| compound | space group | case | functional | remark | result |
|---|---|---|---|---|---|
| rhombohedral La$_{3}$Pt$_{2}$ | #148 | - | DFT-r2SCAN | - | calculated bandgap energy 0.00 eV |
| tetragonal LaNi$_{2}$Ge$_{2}$ | #139 | neutral $\mathrm{Vac_{La}}$ defect, 25-site supercell, all Δμ = 0 relative to the elemental phases | SevenNet-l3i5 (machine-learned potential) | - | ΔE$_{f}$ 3.77 eV |
| monoclinic Bi$_{2}$Sb$_{2}$Se$_{3}$TeS$_{2}$ | #6 | two-dimensional (2D) nanosheet, 2 layers thick | DFT (LDA) | doubtful | conduction band minimum below the vacuum level 5.35 eV |
| monoclinic In$_{3}$GaAl$_{4}$ | #6 | - | PET-OMat-S (machine-learned potential) | - | shear modulus (VRH average) 8.20 GPa; modulus of elasticity (Hill average) 23.26 GPa; largest normal-mode wavenumber at the simulation cell's Brillouin-zone center 256.6 cm-1 |